Calculated properties

## W2Nb4C3 [C2/m]
r²SCAN results
average distance from the W site to its 3 nearest neighbors: 2.136 Å